Simulation summary

As measured, TiO2 (phase not stated) has a refractive index of 2.6 (at 1060 nm, 298 K). As measured, TiO2 (rutile, P42/mnm) has an electronic permittivity of 7.37 (weighted mean over directions) and a size of the birefringence of 0.287 (mean value). DFT-PBEsol predicts that TiO2 (space group P4_2/nmc) has a lowest zone-center optical phonon frequency (negative if imaginary) of -102.0 cm-1, an orientationally averaged electronic relative permittivity ε_r,∞ of 8.085, a directionally averaged long-wavelength refractive index of 2.844 and a n_e − n_o of -0.447.
DFT-PBEsol predicts that VNiP (space group F-43m) has a lowest zone-center optical phonon frequency (negative if imaginary) of 264.4 cm-1.
DFT-PBE predicts that KAlHf2O6 (space group Fm-3m) has a lowest zone-center optical phonon frequency (negative if imaginary) of -312.7 cm-1.
DFT-PBEsol predicts that Ga3AsSb2 (space group I-4m2) (uniaxially strained by +1.2% along [001]) has a lowest zone-center optical phonon frequency (negative if imaginary) of 50.24 cm-1.